Relaxed structures from a DFT study of interstitial P in InAl3As4 (P-43m)

They can include metastable forms and reference structures, such as a clean host or a free molecule. Learned potentials proposed many of the starting structures, and made any amorphous part.

A periodic cell (Al18As24In6P, charge -3), relaxed in r2SCAN:
49
Lattice="-5.7807 -5.7807 5.7807 -5.7807 5.7807 5.7807 -5.7807 0 -11.5614" pbc="T T T"
Al -8.662 -0.002 -8.616
As -10.024 -1.566 -7.229
As -7.385 1.603 -7.196
In -5.814 -0.021 -5.859
Al -8.657 -3.213 -5.796
Al -8.664 3.27 -5.781
In -11.524 -0.017 -5.712
As -9.948 1.606 -4.378
As -7.317 -1.561 -4.339
As -10.295 -4.034 -4.079
As -13.163 -1.361 -4.137
Al -11.398 3.1 -3.087
Al -5.777 -2.864 -2.916
Al -8.684 -0.002 -2.949
Al -2.82 -0.045 -2.882
Al -11.709 -2.717 -2.724
Al -5.612 2.681 -2.723
Al -14.495 0.059 -2.514
As -12.802 1.787 -1.741
As -7.285 -4.286 -1.587
As -9.945 4.428 -1.648
As -4.228 -1.556 -1.511
As -7.272 1.391 -1.459
As -10.081 -1.405 -1.432
In -17.184 0.052 -0.05
Al -8.736 2.897 -0.119
Al -8.696 -2.923 -0.05
In -5.778 -0.128 0.004
P -14.418 -0.032 -0.026
In -11.721 0.054 0.015
As -1.485 -1.381 1.41
As -7.336 4.218 1.411
As -10 -4.39 1.492
As -7.337 -1.552 1.51
As -4.297 1.405 1.474
As -10.082 1.518 1.471
As -12.765 -1.73 1.746
Al -14.384 0.049 2.51
Al -5.967 2.687 2.741
Al -5.79 -2.863 2.913
Al -8.754 -0.05 2.881
As -4.572 4.052 4.043
As -7.271 -4.254 4.302
As -7.359 1.387 4.292
As -10.013 -1.567 4.375
In -11.561 0.023 5.784
Al -8.651 2.86 5.835
Al -8.612 -2.882 5.902
As -10.053 1.493 7.375

A periodic cell (Al18As24In6P, charge -1), relaxed in r2SCAN with forces of up to 0.17 eV/Å left:
49
Lattice="-5.7807 -5.7807 5.7807 -5.7807 5.7807 5.7807 -5.7807 0 -11.5614" pbc="T T T"
As -7.333 1.576 -7.271
Al -8.438 -2.654 -5.978
In -5.744 0.051 -5.874
In -11.551 -0.052 -5.747
Al -8.695 2.897 -5.748
As -10.469 -3.416 -5.15
As -7.18 -1.437 -4.282
As -10.049 1.499 -4.27
As -13.128 -1.453 -4.211
P -10.479 -5.094 -3.474
Al -11.509 -2.967 -2.943
Al -8.647 -0.003 -2.905
Al -2.923 0.007 -2.909
Al -11.518 2.911 -2.902
Al -5.742 2.857 -2.889
As -10.011 -1.552 -1.554
As -7.231 -4.278 -1.481
As -15.833 -1.476 -1.465
As -4.265 -1.525 -1.509
As -12.996 1.501 -1.538
As -7.259 1.48 -1.492
As -10.001 4.142 -1.38
Al -8.636 -2.887 -0.003
In -11.528 -0.053 -0.043
In -5.756 -0.023 0.012
Al -8.639 2.788 0.091
As -10.036 -4.275 1.469
As -13.006 -1.55 1.502
As -7.279 -1.497 1.523
As -10.06 1.43 1.535
As -4.297 1.574 1.462
As -7.293 4.254 1.544
Al -2.865 0.12 2.803
Al -5.786 -2.877 2.941
Al -8.655 -0.009 2.925
Al -11.535 2.877 2.879
Al -5.776 2.898 2.938
Al -14.309 -0.165 3.049
As -4.235 -1.349 4.135
As -7.351 -4.291 4.265
As -10.056 -1.501 4.28
As -7.28 1.493 4.317
Al -8.66 -2.84 5.786
In -11.564 -0.035 5.814
Al -8.711 2.852 5.804
In -5.822 5.744 5.797
As -10.113 1.511 7.309
As -7.349 4.23 7.286
Al -8.713 0.055 8.688

A periodic cell (Al18As24In6P, charge +1), relaxed in r2SCAN with forces of up to 0.12 eV/Å left:
49
Lattice="-5.7807 -5.7807 5.7807 -5.7807 5.7807 5.7807 -5.7807 0 -11.5614" pbc="T T T"
As -7.274 1.489 -7.377
Al -8.723 2.754 -5.881
Al -8.683 -2.68 -5.846
In -5.751 0.123 -5.791
As -10.183 -3.895 -4.321
As -7.271 -1.365 -4.293
As -10.102 1.504 -4.278
As -13.056 4.278 -4.272
Al -5.716 -2.673 -2.88
Al -8.692 0.057 -2.872
Al -11.652 2.812 -2.883
Al -11.668 -2.674 -2.795
Al -2.77 0.045 -2.844
Al -5.688 2.745 -2.836
As -15.835 -1.481 -1.488
As -4.206 -1.373 -1.472
As -13.19 1.529 -1.476
As -7.299 1.509 -1.452
As -7.241 -3.9 -1.383
As -10.128 -1.348 -1.434
As -10.193 4.096 -1.37
In -5.774 0.035 0.044
Al -8.777 -2.688 0.1
In -17.285 0.011 0.071
In -11.71 0.107 0.119
Al -8.681 2.827 0.1
As -12.887 -1.91 1.327
As -9.945 -4.299 1.523
As -4.277 1.572 1.501
As -7.28 4.297 1.5
As -7.298 -1.417 1.566
As -10.116 1.532 1.6
P -13.899 1.26 2.338
Al -14.404 -0.875 2.835
Al -2.889 0.036 2.802
Al -5.789 -2.834 2.895
Al -8.692 0.054 2.942
Al -5.783 2.926 2.9
As -4.295 -1.385 4.195
As -7.214 -4.217 4.35
As -10.079 -1.488 4.263
As -7.304 1.564 4.28
In -11.618 0.018 5.722
Al -8.684 -2.838 5.793
In -5.816 0.032 5.75
Al -8.679 2.935 5.772
As -10.127 1.56 7.236
As -7.353 -1.4 7.277
Al -8.764 0.062 8.65

A periodic cell (Al18As24In6P, charge +3), relaxed in r2SCAN:
49
Lattice="-5.7807 -5.7807 5.7807 -5.7807 5.7807 5.7807 -5.7807 0 -11.5614" pbc="T T T"
As -7.286 1.496 -7.273
Al -8.739 -2.732 -5.693
In -5.803 0.034 -5.726
Al -8.684 2.797 -5.746
P -10.071 -4.245 -4.251
As -7.289 -1.461 -4.221
As -10.088 1.484 -4.241
Al -8.667 0.031 -2.852
Al -11.473 3.007 -2.935
Al -5.798 -2.851 -2.843
Al -11.62 -2.845 -2.848
Al -2.93 0.018 -2.846
Al -5.701 2.83 -2.765
As -7.285 -4.221 -1.452
As -10.031 -1.535 -1.521
As -4.309 -1.462 -1.466
As -7.326 1.543 -1.463
As -13.093 1.575 -1.483
As -10.075 4.324 -1.445
As -14.483 0.049 0.025
In -11.399 0.01 0.021
In -5.812 0.029 0.035
Al -8.684 2.927 0.042
Al -8.668 -2.866 0.057
In -0.215 0.048 0.062
As -10.065 -4.254 1.528
As -7.31 -1.461 1.542
As -4.297 1.53 1.548
As -7.325 4.327 1.535
As -13.085 -1.489 1.571
As -1.585 -1.514 1.584
As -10.059 1.563 1.564
Al -5.924 2.828 2.831
Al -5.816 -2.852 2.916
Al -8.695 0.018 2.923
Al -2.948 0.025 2.949
Al -14.494 0.09 3.034
As -7.344 -4.21 4.286
As -10.076 -1.463 4.322
As -4.335 -1.471 4.314
As -7.343 1.536 4.322
As -4.322 4.285 4.301
Al -8.72 -2.86 5.819
In -11.595 0.012 5.808
In -5.836 0.039 5.788
Al -8.732 2.919 5.798
As -7.298 -1.492 7.295
As -10.117 1.552 7.297
Al -8.706 0.041 8.569

A periodic cell (Al18As24In6P, charge -2, atomic moments summing to 0.5 μB), relaxed in r2SCAN with forces of up to 0.16 eV/Å left:
49
Lattice="-5.7807 -5.7807 5.7807 -5.7807 5.7807 5.7807 -5.7807 0 -11.5614" pbc="T T T"
Al -8.677 -0.003 -8.603
As -10.043 -1.562 -7.228
As -7.378 1.589 -7.201
Al -8.662 -3.169 -5.8
In -5.803 -0.012 -5.848
Al -8.662 3.228 -5.788
In -11.537 -0.008 -5.721
As -9.952 1.592 -4.376
As -7.302 -1.561 -4.343
As -10.27 -4.066 -4.107
As -13.16 -1.366 -4.149
Al -8.666 -0.003 -2.963
Al -11.374 3.065 -3.047
Al -5.767 -2.861 -2.913
Al -2.83 -0.042 -2.88
Al -11.722 -2.748 -2.759
Al -5.587 2.711 -2.75
Al -14.506 0.051 -2.556
As -12.829 1.751 -1.715
As -7.27 -4.287 -1.588
As -9.944 4.425 -1.632
As -4.235 -1.539 -1.5
As -10.065 -1.444 -1.48
As -7.271 1.422 -1.491
Al -8.675 -2.924 -0.055
Al -8.718 2.903 -0.115
P -14.417 -0.051 -0.039
In -5.778 -0.086 0.004
In -17.263 0.033 -0.029
In -11.647 0.035 0
As -7.336 4.229 1.42
As -9.989 -4.377 1.483
As -7.33 -1.538 1.5
As -1.5 -1.43 1.466
As -4.297 1.432 1.504
As -10.066 1.525 1.471
As -12.784 -1.709 1.714
Al -14.378 0.046 2.549
Al -5.989 2.713 2.769
Al -5.8 -2.864 2.912
Al -8.743 -0.047 2.88
As -4.558 4.075 4.072
As -7.29 -4.249 4.306
As -7.37 1.399 4.301
As -10.011 -1.554 4.369
In -11.563 0.017 5.783
Al -8.672 2.858 5.84
Al -8.628 -2.874 5.902
As -10.07 1.491 7.374

A periodic cell (Al18As24In6P, atomic moments summing to 0.5 μB), relaxed in r2SCAN with forces of up to 0.16 eV/Å left:
49
Lattice="-5.7807 -5.7807 5.7807 -5.7807 5.7807 5.7807 -5.7807 0 -11.5614" pbc="T T T"
As -7.346 1.544 -7.231
Al -8.43 -2.656 -6.028
In -11.557 -0.026 -5.759
In -5.739 0.026 -5.83
Al -8.697 2.897 -5.731
As -10.467 -3.419 -5.105
As -7.213 -1.467 -4.278
As -10.052 1.494 -4.265
P -10.459 -5.034 -3.505
Al -11.617 -2.928 -2.879
Al -8.654 -0.007 -2.899
Al -2.898 -0.004 -2.904
Al -5.742 2.848 -2.882
Al -11.511 2.888 -2.885
As -10.029 -1.554 -1.552
As -7.244 -4.283 -1.49
As -15.821 -1.478 -1.466
As -4.259 -1.521 -1.509
As -12.995 1.479 -1.537
As -7.262 1.475 -1.494
As -10.004 4.148 -1.383
Al -8.649 -2.896 -0.008
In -11.515 -0.046 -0.023
In -5.752 -0.018 0.005
Al -8.628 2.796 0.085
As -10.027 -4.282 1.485
As -12.999 -1.556 1.499
As -7.288 -1.492 1.501
As -10.048 1.442 1.534
As -4.285 1.574 1.459
As -7.274 4.259 1.537
Al -2.874 0.123 2.81
Al -5.781 -2.855 2.896
Al -8.652 -0.009 2.918
Al -11.534 2.87 2.88
Al -5.765 2.9 2.927
Al -14.293 -0.193 3.046
As -4.246 -1.35 4.133
As -7.316 -4.261 4.265
As -10.051 -1.502 4.271
As -7.273 1.502 4.301
Al -8.664 -2.835 5.783
In -11.554 -0.03 5.801
Al -8.695 2.858 5.791
In -5.872 5.701 5.768
As -7.349 -1.444 7.34
As -10.1 1.518 7.299
As -7.335 4.23 7.318
Al -8.717 0.06 8.685

A periodic cell (Al18As24In6P, charge +2, atomic moments summing to 0.5 μB), relaxed in r2SCAN with forces of up to 0.11 eV/Å left:
49
Lattice="-5.7807 -5.7807 5.7807 -5.7807 5.7807 5.7807 -5.7807 0 -11.5614" pbc="T T T"
As -7.283 1.505 -7.271
As -10.083 -1.477 -7.247
Al -8.683 -2.812 -5.74
In -5.792 0.02 -5.739
Al -8.669 2.812 -5.737
As -13.074 -1.465 -4.251
P -10.076 -4.156 -4.236
As -7.291 -1.469 -4.239
As -10.079 1.513 -4.243
Al -5.781 -2.843 -2.864
Al -8.671 0.027 -2.869
Al -2.922 0.026 -2.865
Al -11.528 2.964 -2.89
Al -11.624 -2.826 -2.835
Al -5.696 2.816 -2.758
As -7.272 -4.207 -1.456
As -10.042 -1.506 -1.506
As -4.294 -1.457 -1.474
As -7.321 1.526 -1.462
As -13.047 1.584 -1.495
As -10.066 4.328 -1.477
Al -8.67 -2.85 0.043
In -11.491 0.049 -0.009
In -5.807 0.026 0.029
In -0.267 0.067 0.021
Al -8.691 2.929 0.025
As -14.815 -0.211 0.302
As -10.059 -4.253 1.517
As -7.306 -1.456 1.54
As -4.296 1.537 1.543
As -10.062 1.553 1.541
As -7.322 4.321 1.522
As -12.973 -1.507 1.59
As -1.567 -1.495 1.566
Al -5.938 2.815 2.84
Al -5.789 -2.83 2.902
Al -8.703 0.024 2.917
Al -2.938 0.03 2.939
Al -14.472 0.087 3.023
As -4.327 4.277 4.195
As -7.355 -4.168 4.257
As -10.073 -1.466 4.323
As -7.345 1.513 4.331
Al -8.708 -2.832 5.835
In -11.583 0.025 5.812
In -5.798 0.031 5.796
Al -8.721 2.926 5.8
As -10.095 1.551 7.303
Al -8.656 0.089 8.639

A periodic cell (Al18As24In6P, charge +1), relaxed in r2SCAN with forces of up to 0.17 eV/Å left:
49
Lattice="-5.7807 -5.7807 5.7807 -5.7807 5.7807 5.7807 -5.7807 0 -11.5614" pbc="T T T"
As -7.571 1.458 -7.287
In -5.708 0.056 -5.923
Al -8.541 -2.882 -5.848
Al -8.835 2.947 -5.777
As -9.654 -4.517 -4.419
As -7.219 -1.436 -4.371
As -10.1 1.463 -4.289
P -12.803 -3.402 -3.589
Al -8.578 0.055 -2.958
Al -5.748 2.82 -2.972
Al -10.704 -3.032 -2.897
Al -2.904 -0.043 -2.909
Al -11.573 2.883 -2.94
As -13.04 1.477 -1.576
As -10.025 4.25 -1.585
As -7.237 -4.28 -1.54
As -4.293 -1.518 -1.52
As -7.255 1.527 -1.533
As -9.848 -1.401 -1.43
Al -8.563 -2.908 0.026
In -11.594 -0.024 -0.038
In -5.83 -0.038 -0.032
Al -8.68 2.878 -0.032
In -0.135 0.116 0.135
As -10.005 -4.305 1.443
As -13 -1.644 1.408
As -10.075 1.49 1.446
As -7.296 -1.483 1.54
As -4.402 1.466 1.52
As -7.31 4.253 1.485
As -1.587 -1.511 1.552
Al -11.539 2.903 2.831
Al -5.887 -2.911 2.926
Al -14.235 -0.16 2.888
Al -3.109 -0.123 2.912
Al -8.723 0.006 2.876
Al -5.867 2.862 2.914
As -10.154 -1.5 4.18
As -7.393 -4.271 4.29
As -7.351 1.466 4.317
As -4.463 4.317 4.339
As -4.39 -1.626 4.369
Al -8.894 -2.92 5.714
In -5.862 -0.063 5.833
In -11.568 -0.022 5.78
Al -8.718 2.887 5.795
As -7.728 -1.35 7.209
As -10.157 1.555 7.298
Al -8.902 0.095 8.79

A periodic cell (Al18As24In6P, atomic moments summing to 0.5 μB), relaxed in r2SCAN with forces of up to 0.15 eV/Å left:
49
Lattice="-5.7807 -5.7807 5.7807 -5.7807 5.7807 5.7807 -5.7807 0 -11.5614" pbc="T T T"
Al -8.648 -0.054 -8.66
As -10.041 -1.54 -7.275
As -7.254 1.44 -7.269
Al -8.627 -2.895 -5.78
In -11.572 -0.081 -5.758
In -5.733 -0.048 -5.764
In -11.515 -5.712 -5.691
Al -8.498 2.72 -5.58
As -7.258 -1.529 -4.266
As -9.997 -4.22 -4.203
As -13.082 -1.531 -4.194
As -10.064 1.419 -4.248
Al -8.662 -0.066 -2.868
Al -2.847 -0.041 -2.916
Al -11.516 2.914 -2.93
Al -11.546 -2.889 -2.823
Al -14.419 0.062 -2.831
Al -5.696 2.811 -2.796
As -4.248 -1.526 -1.561
As -10.047 4.286 -1.57
As -7.235 -4.291 -1.478
As -10.042 -1.53 -1.453
As -7.276 1.431 -1.5
As -12.978 1.576 -1.516
P -15.051 -1.122 -0.776
Al -8.765 2.809 -0.108
Al -8.646 -2.924 0.012
In -5.768 -0.093 -0.022
In -11.603 -0.045 0.009
As -7.42 4.18 1.359
As -10.016 -4.309 1.514
As -7.276 -1.544 1.521
As -10.068 1.449 1.49
As -4.26 1.406 1.483
As -12.943 -1.579 1.647
Al -6.042 2.592 2.675
Al -5.754 -2.919 2.888
Al -8.714 -0.08 2.888
Al -14.383 -0.01 2.907
Al -11.537 2.85 2.878
As -7.274 -4.28 4.296
As -10.037 -1.55 4.343
As -7.35 1.377 4.305
Al -8.662 2.91 5.725
Al -8.658 -2.907 5.832
In -11.543 -0.034 5.831
As -10.003 1.553 7.247
As -7.251 4.26 7.24
As -10.871 -1.149 9.181

A periodic cell (Al18As24In6P, charge -1), relaxed in r2SCAN with forces of up to 0.14 eV/Å left:
49
Lattice="-5.7807 -5.7807 5.7807 -5.7807 5.7807 5.7807 -5.7807 0 -11.5614" pbc="T T T"
Al -8.63 -0.072 -8.673
As -10.043 -1.525 -7.27
As -7.242 1.421 -7.271
Al -8.639 -2.902 -5.779
In -5.723 -0.055 -5.762
In -11.588 -0.083 -5.748
Al -8.499 2.731 -5.612
As -7.258 -1.531 -4.267
As -10.055 1.417 -4.255
As -10.024 -4.212 -4.206
As -13.092 -1.534 -4.182
Al -8.666 -0.067 -2.868
Al -2.804 -0.032 -2.893
Al -11.524 2.902 -2.933
Al -11.544 -2.885 -2.821
Al -14.483 -0.025 -2.803
Al -5.682 2.82 -2.789
As -4.237 -1.531 -1.572
As -10.047 4.277 -1.577
As -7.247 -4.29 -1.483
As -7.267 1.429 -1.5
As -13.015 1.57 -1.539
As -10.058 -1.513 -1.441
P -15.018 -1.099 -0.715
Al -8.759 2.812 -0.108
Al -8.654 -2.917 0.01
In -5.76 -0.108 -0.028
In -17.271 0.024 0.043
In -11.65 -0.034 0.003
As -7.418 4.177 1.364
As -10.003 -4.314 1.524
As -7.279 -1.542 1.519
As -10.076 1.445 1.478
As -4.242 1.377 1.462
As -12.946 -1.588 1.658
Al -5.971 2.614 2.667
Al -5.756 -2.915 2.897
Al -8.711 -0.07 2.89
Al -14.4 -0.002 2.884
Al -11.535 2.847 2.875
As -7.279 -4.241 4.325
As -7.327 1.389 4.282
As -10.045 -1.522 4.356
Al -8.654 2.904 5.721
Al -8.664 -2.887 5.832
In -11.55 -0.015 5.858
As -7.237 4.253 7.226
As -9.995 1.564 7.257
As -10.906 -1.129 9.182

A periodic cell (Al36As48In12P, charge -1), relaxed in r2SCAN:
97
Lattice="5.7807 11.5614 5.7807 5.7807 5.7807 -11.5614 -5.7807 11.5614 -5.7807" pbc="T T T"
As 1.513 18.806 -15.807
Al 0.013 14.45 -14.433
Al 2.883 17.306 -14.426
As 4.272 18.834 -13.064
As 4.269 24.63 -13.065
As 4.247 13.112 -13.025
As 1.456 15.867 -13.03
Al 2.904 8.66 -11.567
In 0.01 11.565 -11.556
Al 2.857 14.485 -11.558
In 5.763 17.311 -11.554
Al 2.896 20.224 -11.56
In 5.816 11.594 -11.519
In -0.061 17.344 -11.507
As 4.315 10.035 -10.076
As 1.515 18.842 -10.053
As 7.274 18.821 -10.058
As 4.297 21.615 -10.065
As 1.509 13.076 -10.049
As 7.287 13.137 -9.983
As -1.548 15.817 -9.997
As 4.257 15.835 -10.035
As 7.311 24.619 -10.018
Al 0.012 8.664 -8.661
Al 5.802 8.657 -8.664
Al 2.913 11.56 -8.705
Al 2.875 17.331 -8.653
Al 8.627 17.28 -8.669
Al 5.793 20.226 -8.668
Al 0.046 20.274 -8.688
Al 2.925 23.131 -8.674
Al 2.897 5.762 -8.646
Al -0.011 14.439 -8.647
Al 5.771 14.483 -8.628
As 4.272 7.295 -7.288
As 1.521 10.083 -7.325
As 7.292 10.056 -7.284
As -1.507 13.013 -7.295
As 4.263 13.072 -7.29
As 1.478 15.84 -7.259
As 9.992 18.763 -7.287
As 4.269 18.851 -7.289
As 1.556 21.62 -7.312
As 7.297 21.61 -7.275
As 4.277 24.641 -7.276
As 7.257 15.836 -7.234
Al -2.876 8.648 -5.765
Al 2.898 8.722 -5.816
In 0.013 11.534 -5.781
In 5.797 11.587 -5.79
Al 2.881 14.45 -5.773
Al 8.681 14.453 -5.766
In -0.065 17.352 -5.782
In 5.779 17.373 -5.752
Al 2.893 20.225 -5.775
Al 2.875 2.882 -5.748
In 0.016 5.781 -5.704
Al -2.727 14.342 -5.623
As 1.571 7.359 -4.302
As -1.498 10.042 -4.263
As 4.308 10.068 -4.303
As 1.521 13.044 -4.267
As 7.301 13.076 -4.261
As 4.279 15.837 -4.273
As 10.068 15.832 -4.263
As 1.507 18.837 -4.281
As 7.311 18.849 -4.251
As 4.294 21.601 -4.281
As -1.391 15.799 -4.148
Al -2.841 5.746 -2.875
Al 0.011 8.647 -2.888
Al 2.904 11.523 -2.902
Al 5.786 14.455 -2.876
Al -2.88 17.326 -2.9
Al 2.899 17.345 -2.887
Al 0.004 20.215 -2.893
Al 2.89 23.063 -2.883
Al 2.856 5.766 -2.81
Al 0.06 14.418 -2.834
As 0.645 4.689 -2.376
As 4.321 7.371 -1.552
As 1.506 10.044 -1.499
As 4.271 13.044 -1.53
As 1.502 15.85 -1.52
As 7.278 15.836 -1.472
As 4.295 18.838 -1.494
As 1.505 21.582 -1.489
P 2.301 4.717 -0.727
Al 2.812 14.404 -0.083
Al 2.904 8.658 0.001
In 5.778 11.504 -0.045
In 0.021 17.358 0.006
In 0.011 23.108 -0.002
As 4.128 15.772 1.367
As 4.277 10.043 1.506
As 7.295 12.965 1.471
Al 5.572 14.22 2.67

A periodic cell (Al36As48In12P, charge +1), relaxed in r2SCAN:
97
Lattice="5.7807 11.5614 5.7807 5.7807 5.7807 -11.5614 -5.7807 11.5614 -5.7807" pbc="T T T"
As 1.394 19.15 -15.885
As 4.273 24.651 -13.061
As 4.269 13.013 -13.045
As 1.379 15.622 -12.94
As 4.326 19.168 -12.948
In 5.731 17.317 -11.603
In -0.007 17.384 -11.556
In 5.756 23.103 -11.581
In 5.799 11.54 -11.535
Al 2.896 14.331 -11.482
Al 2.792 20.361 -11.456
As 4.235 10.079 -10.058
As 7.275 13.087 -10.053
As -1.459 15.8 -10.072
As 4.251 15.826 -10.067
As 7.27 24.568 -10.052
As 1.478 13.01 -10.001
As 1.498 18.851 -10.029
As 4.279 21.644 -10.012
Al 0.028 8.679 -8.673
Al 8.668 11.604 -8.667
Al 5.778 14.463 -8.665
Al 2.882 17.325 -8.658
Al 5.773 20.208 -8.669
Al 8.669 23.072 -8.663
Al 5.71 25.89 -8.679
Al 5.688 8.796 -8.578
Al 2.865 11.536 -8.631
Al 0 14.428 -8.642
Al 2.856 23.11 -8.648
As 4.253 7.291 -7.288
As 7.259 10.135 -7.257
As -1.542 13.071 -7.265
As 4.246 13.087 -7.305
As 1.488 15.839 -7.275
As 7.287 15.846 -7.284
As 4.262 18.84 -7.289
As 1.485 21.606 -7.274
As 7.286 21.578 -7.282
As 4.229 24.576 -7.253
As 1.471 10.074 -7.242
Al 2.883 8.688 -5.776
In 5.749 11.63 -5.759
Al 2.863 14.432 -5.786
Al 8.668 14.46 -5.775
Al -2.875 14.59 -5.843
In 5.778 17.345 -5.781
In 0.016 17.408 -5.8
Al 2.893 20.233 -5.779
Al 8.676 20.206 -5.771
In 5.783 23.092 -5.778
Al 2.885 26 -5.765
In -5.733 11.53 -5.738
In -0.075 11.578 -5.708
As -1.314 9.603 -4.472
As 1.593 7.205 -4.307
As 4.272 10.072 -4.281
As 7.295 13.082 -4.257
As 4.284 15.796 -4.316
As 10.074 15.823 -4.255
As -1.493 15.93 -4.29
As 7.296 18.834 -4.27
As 1.521 18.867 -4.266
As 4.278 21.607 -4.268
As 1.479 13.073 -4.244
P -2.312 12.746 -3.458
Al -2.825 10.621 -2.956
Al 2.927 17.316 -2.958
Al 2.956 5.748 -2.919
Al 0.11 8.473 -2.856
Al 5.758 8.682 -2.882
Al 2.877 11.554 -2.893
Al 5.776 14.445 -2.885
Al 0.067 14.597 -2.907
Al 8.665 17.322 -2.885
Al 0.001 20.238 -2.886
Al 2.896 23.108 -2.884
As 1.497 4.328 -1.567
As 4.319 18.772 -1.6
As 4.252 7.308 -1.517
As 1.478 10.038 -1.524
As 4.262 13.058 -1.515
As 7.291 15.816 -1.501
As 1.573 15.896 -1.499
As 1.531 21.593 -1.483
Al 2.862 20.028 -0.114
Al 2.881 8.681 0.008
In 5.773 11.568 0.001
Al 2.895 14.444 -0.009
In 5.782 17.315 -0.002
As 4.276 10.059 1.507
As 7.29 13.048 1.517
As 1.482 13.055 1.474
As 4.277 15.811 1.508
Al 2.893 11.558 2.89
Al 5.792 14.439 2.889
As 4.309 13.052 4.299

A periodic cell (Al36As48In12P, atomic moments summing to 0.5 μB), relaxed in r2SCAN:
97
Lattice="5.7807 11.5614 5.7807 5.7807 5.7807 -11.5614 -5.7807 11.5614 -5.7807" pbc="T T T"
As 1.502 18.8 -15.797
Al 0.006 14.453 -14.432
Al 2.893 17.306 -14.422
As 4.256 13.077 -13.077
As 4.276 24.638 -13.062
As 1.478 15.848 -13.033
In -0.001 11.57 -11.559
Al 2.87 14.457 -11.558
In 5.765 17.316 -11.563
Al 2.903 20.227 -11.56
In 5.791 11.654 -11.475
In -0.039 17.346 -11.519
As 4.312 10.037 -10.081
As 1.504 13.072 -10.05
As 4.269 15.822 -10.051
As 1.526 18.841 -10.057
As 7.268 18.824 -10.062
As 4.292 21.621 -10.062
As 7.332 13.13 -9.985
As -1.547 15.845 -9.997
As 7.296 24.628 -10.033
Al 2.894 5.771 -8.657
Al 0 8.671 -8.665
Al 5.802 8.662 -8.66
Al 2.904 11.559 -8.699
Al -0.006 14.455 -8.652
Al 2.887 17.327 -8.662
Al 8.61 17.277 -8.676
Al 5.783 20.224 -8.674
Al 0.068 20.287 -8.698
Al 2.924 23.141 -8.672
Al 5.767 14.467 -8.635
As 4.278 7.291 -7.296
As 1.516 10.077 -7.323
As 7.294 10.056 -7.28
As -1.515 13.046 -7.29
As 4.265 13.063 -7.294
As 1.493 15.839 -7.268
As 9.961 18.747 -7.263
As 4.267 18.851 -7.292
As 1.558 21.636 -7.303
As 7.281 21.611 -7.278
As 4.27 24.654 -7.269
As 7.254 15.824 -7.245
Al 2.872 2.906 -5.753
Al -2.881 8.655 -5.769
Al 2.913 8.722 -5.825
In 0.014 11.549 -5.786
In 5.8 11.588 -5.786
Al 2.889 14.448 -5.778
Al 8.678 14.453 -5.766
In -0.02 17.355 -5.775
In 5.776 17.369 -5.763
Al 2.896 20.232 -5.777
Al 8.662 20.227 -5.782
In 0.005 5.785 -5.74
Al -2.736 14.333 -5.588
As 1.562 7.358 -4.322
As -1.497 10.05 -4.273
As 4.309 10.066 -4.304
As 1.524 13.047 -4.272
As 7.301 13.078 -4.262
As 4.279 15.838 -4.279
As 10.064 15.834 -4.264
As 1.517 18.848 -4.274
As 7.297 18.854 -4.254
As 4.282 21.618 -4.276
As -1.389 15.812 -4.165
Al 0.022 8.662 -2.907
Al 2.907 11.527 -2.909
Al 5.783 14.456 -2.886
Al -2.859 17.317 -2.873
Al 2.901 17.341 -2.892
Al 0.007 20.222 -2.893
Al 2.878 23.09 -2.879
Al 2.918 5.874 -2.831
Al 0.059 14.417 -2.845
As 0.678 4.663 -2.389
As 4.364 7.393 -1.528
As 1.51 10.046 -1.505
As 4.268 13.05 -1.538
As -1.506 13.06 -1.507
As 7.275 15.842 -1.487
As 1.495 15.851 -1.529
As 4.283 18.847 -1.5
As 1.506 21.593 -1.493
P 2.26 4.696 -0.793
Al 2.798 14.399 -0.097
Al 2.922 8.683 -0.006
In 5.779 11.531 -0.044
In 0.015 17.35 0.001
In 0.009 23.101 0
As 4.121 15.777 1.348
As 4.286 10.06 1.509
As 7.279 13.015 1.488
Al 5.487 14.195 2.673
Al 2.893 17.295 2.874

A periodic cell (Al18As24In6P, charge -1), relaxed in r2SCAN with forces of up to 0.16 eV/Å left:
49
Lattice="-5.7807 -5.7807 5.7807 -5.7807 5.7807 5.7807 -5.7807 0 -11.5614" pbc="T T T"
As -7.347 1.641 -7.351
Al -8.581 -2.614 -5.963
In -5.782 0.092 -5.938
Al -8.732 2.93 -5.806
P -10.542 -3.339 -5.136
As -7.228 -1.391 -4.335
As -10.096 1.549 -4.312
As -10.485 -5.073 -3.529
Al -11.555 -2.819 -3.055
Al -5.783 -2.851 -2.962
Al -8.671 0.057 -2.954
Al -2.932 0.044 -2.949
Al -11.578 2.948 -2.933
As -10.037 -1.488 -1.611
As -4.297 -1.478 -1.558
As -7.238 -4.237 -1.531
As -7.277 1.529 -1.54
As -13.074 1.567 -1.533
As -10.024 4.182 -1.438
Al -8.677 -2.857 -0.068
In -11.564 -0.001 -0.095
In -5.787 0.02 -0.033
In -0.083 0.002 -0.025
Al -8.663 2.833 0.039
As -10.049 -4.261 1.414
As -12.998 -1.552 1.437
As -4.325 1.619 1.413
As -7.325 -1.457 1.46
As -1.621 -1.519 1.459
As -10.091 1.477 1.479
As -7.313 4.295 1.492
Al -11.523 -2.907 2.836
Al -2.899 0.164 2.76
Al -5.826 -2.813 2.894
Al -8.688 0.036 2.87
Al -5.804 2.941 2.887
Al -14.246 -0.177 3.003
As -4.281 -1.293 4.092
As -7.364 -4.239 4.23
As -10.082 -1.461 4.224
As -7.317 1.544 4.261
Al -8.693 -2.791 5.74
In -11.579 0.009 5.771
In -5.811 0.004 5.761
Al -8.755 2.89 5.755
As -7.415 -1.362 7.294
As -10.155 1.566 7.272
Al -8.759 0.126 8.663
As -10.09 -1.428 10.047
